First-principles data

Compound & Symmetry & System & Method & Remark & Result \\
\hline
ZrTiGeSi$_{3}$ & C2 & - & r2SCAN+rVV10 & - & density of states within about 0.2 eV of the Fermi level 0.336 states/eV per atom \\
TiTa2Ru4Al & - & (110) film, about 9 Å thick & HISS & - & density of states within about 0.2 eV of the Fermi level 0.268 states/eV per atom \\
Mo2RuNi & I4/mmm & (100) surface, 5.7 Å film & HISS & - & density of states within about 0.2 eV of the Fermi level 0.665 states/eV per atom \\
vanadium oxymonochloride & Pmmn & two-dimensional structure, 2-layer-thick film & rev-vdW-DF2 & - & density of states within about 0.2 eV of the Fermi level 0.780 states/eV per atom; spin polarisation near the Fermi level 100 %; largest spin moment on one atom 1.872 μB \\
InSn$_{5}$(010) surface & Cmmm & 21.6 Å slab & HSE06 & doubtful & density of states within about 0.2 eV of the Fermi level 0.485 states/eV per atom \\
CoIn$_{2}$(101) surface & I4/mcm & 8.4 Å slab & LDA & - & density of states within about 0.2 eV of the Fermi level 0.898 states/eV per atom \\
Hf2IrCo2 & - & (100) film, about 10 Å thick (on the ordered crystal's own axes), with Ru for the outermost Co & LDA & - & density of states within about 0.2 eV of the Fermi level 0.952 states/eV per atom \\
MgPd$_{2}$As & - & slab cut parallel to the (001) plane, ca. 8 Å thick, in the ordered crystal's own setting & HSE06 & - & density of states within about 0.2 eV of the Fermi level 0.356 states/eV per atom \\
Sr$_{2}$PbGe$_{2}$(100) surface & Cmmm & 4.0 Å slab & v2-sregTM & doubtful & density of states within about 0.2 eV of the Fermi level 0.872 states/eV per atom \\
Zr$_{3}$As$_{2}$ & - & slab cut parallel to the (001) plane, ~10 Å thick, outermost Zr replaced by Ta & HSE06 & - & density of states within about 0.2 eV of the Fermi level 0.479 states/eV per atom \\
Hf$_{2}$CuGe$_{2}$(100) surface & C2/m & 8.9 Å slab & TASK & - & density of states within about 0.2 eV of the Fermi level 0.490 states/eV per atom \\
PtAu$_{3}$(110) surface & Pmmm & 4.6 Å slab & PBEsol & - & density of states within about 0.2 eV of the Fermi level 0.767 states/eV per atom \\
Ti$_{3}$AuAl$_{2}$(100) surface & Cmmm & 7.8 Å slab & r2SCAN & - & density of states within about 0.2 eV of the Fermi level 1.027 states/eV per atom \\
Sc3Pt4In & R-3m & (10-10) surface, 5.3 Å film & PBEsol & - & density of states within about 0.2 eV of the Fermi level 0.600 states/eV per atom \\
TiTa4Mo5 & P4/mmm & - & HSE06 & - & density of states within about 0.2 eV of the Fermi level 0.793 states/eV per atom \\
CoCuSn4 & P4/mmm & (101) surface, 7.2 Å film & r2SCAN & - & density of states within about 0.2 eV of the Fermi level 0.507 states/eV per atom \\
SrLa4Pt4 & I4/m & - & r2SCAN & - & density of states within about 0.2 eV of the Fermi level 0.621 states/eV per atom \\
Ga$_{8}$Al$_{3}$(100) surface & C2/m & 12.8 Å slab & TM & doubtful & density of states within about 0.2 eV of the Fermi level 0.356 states/eV per atom \\
LaSc$_{2}$Al$_{3}$ & - & slab cut parallel to the (110) plane, ca. 12 Å thick, in the ordered crystal's own setting & r2SCAN & - & density of states within about 0.2 eV of the Fermi level 0.511 states/eV per atom \\
HfAlC$_{2}$(110) surface & P4/mmm & 6.8 Å slab & HSE06 & - & density of states within about 0.2 eV of the Fermi level 0.464 states/eV per atom \\
SrIrCoSi$_{2}$(100) surface & I$\bar{4}$m2 & 8.0 Å slab & PBEsol & - & density of states within about 0.2 eV of the Fermi level 0.514 states/eV per atom \\
ScZr2P & Cmcm & - & HSE06 & - & density of states within about 0.2 eV of the Fermi level 0.674 states/eV per atom \\
Mg$_{2}$LaSnGe & - & slab cut parallel to the (100) plane, with a thickness of about 9 Å & HISS & - & density of states within about 0.2 eV of the Fermi level 0.476 states/eV per atom \\
Ba$_{2}$AgO$_{4}$(001) surface & I4/mmm & 12.9 Å slab & r2SCAN+rVV10 & - & density of states within about 0.2 eV of the Fermi level 0.155 states/eV per atom \\
La$_{3}$FeC$_{3}$(010) surface & Cmcm & 10.6 Å slab & r2SCAN & - & density of states within about 0.2 eV of the Fermi level 0.419 states/eV per atom; spin polarisation near the Fermi level 24.86 %; largest spin moment on one atom 1.765 μB \\
Ca$_{7}$Pd$_{2}$Au$_{2}$(010) surface & Imm2 & 22.9 Å slab & GAM & - & density of states within about 0.2 eV of the Fermi level 0.610 states/eV per atom \\
HfAuAl(11$\bar{2}$0) surface & P$\bar{6}$m2 & 8.8 Å slab & PBEsol & - & density of states within about 0.2 eV of the Fermi level 0.822 states/eV per atom \\
Sc$_{2}$Pd$_{2}$Ag & P4/mbm & - & r2SCAN+SOC & doubtful & density of states within about 0.2 eV of the Fermi level 0.831 states/eV per atom \\
TiPd & P4/mmm & - & SCAN+rVV10 & - & density of states within about 0.2 eV of the Fermi level 1.107 states/eV per atom; mean Fermi velocity 3.812 10⁵ m/s \\
BaCaZn(010) surface & C2/m & 8.9 Å slab & LDA & - & density of states within about 0.2 eV of the Fermi level 0.901 states/eV per atom \\
YbCr$_{2}$Si$_{2}$(100) surface & I4/mmm & 3.7 Å slab & PBEsol & doubtful & density of states within about 0.2 eV of the Fermi level 1.556 states/eV per atom \\
CaAg$_{4}$Zn$_{2}$ & I4/mmm & - & r2SCAN & - & density of states within about 0.2 eV of the Fermi level 0.327 states/eV per atom \\